Formula & Symmetry & System & measured & Functional & Remark & Result \\
\hline
rock-salt AlSb & - & - & AlSb (zincblende, F-43m): bulk modulus 58 GPa & PBEsol & - & bulk modulus B 69 GPa \\
SnPtSe4 & P-3m1, #164 & - & - & PBE+D3(BJ) & - & ρ 7.735 g/cm3; average nearest-neighbor distance ⟨dNN⟩ 2.631 Å; cell parameter a 3.812 Å; c-axis length 10.74 Å; ⟨d⟩ from the Se site to its 3 NNs 2.631 Å \\
Hf3ZrTi2N6 & Pm, #6 & biaxially strained by +1.5% in the (001) plane & - & PBE & - & density of states within about 0.4 eV of the Fermi energy 0.375 states/eV per atom; strain-induced change in total energy 6.764 meV/atom; average in-plane normal stress (+ tensile, − compressive) 6.445 GPa \\
MnO & P42/mmc, #131 & - & - & r2SCAN & not the ground state & total magnetic moment per atom 1.8 μB per atom \\